First-principles data

Within scalar-relativistic LDA, a single gas-phase pair of neutral Mn and Ga atoms (b = 0 trajectory on the lowest electronic state found, as a function of relative translational energy) (remark: not checked against measurements) is found to have a distance of closest approach (at 1000 eV) of 0.531 Å and a distance of closest approach (at 3000 eV) of 0.3772 Å.
Within r²SCAN, L12 ScRh3 (remark: not checked against measurements) is found to have a squared Drude plasma energy of 35.8 eV².
Ti(N(CH3)2)2(CH3)Cl adsorbed on Al-terminated Al3Ti(110) was studied in rev-vdW-DF2, where its longest Ti-N bond length within the adsorbate equals 2.27 Å, its longest C-N bond length within the adsorbate equals 1.49 Å and its Ti-Cl bond length within the adsorbate equals 2.43 Å.
the aqueous conversion of [HfF3(OH)2(H2O)]⁻ (octahedral, singlet) to [HfF3(OH)2(H2O)2]⁻ (pentagonal bipyramidal, singlet) (equation balanced using liquid H2O) was studied in ωB97M-V/SMD//B3LYP-D4 with 12 explicit outer waters and a learned potential's vibrations (remark: not checked against measurements; unsure by about 10 kJ/mol), where its standard Gibbs energy change at 25 °C equals 26.0 kJ/mol.